First-principles data

compound  symmetry  case  measured  method  remark  ionization potential (semilocal DFT) [eV]  χ (semilocal DFT) [eV]
WO3 (tungstia)  P4/nmm, no. 129  (001)-oriented surface  WO3 (P21/c): electron affinity = 6.4 eV  DFT (r2SCAN)  the crystal distorts in a learned potential  7.86  6.92
zinc gallium titanium nitride ZnGaTiN3  Cc, no. 9  (010)-oriented surface  -  DFT (r2SCAN)  -  5.22  2.41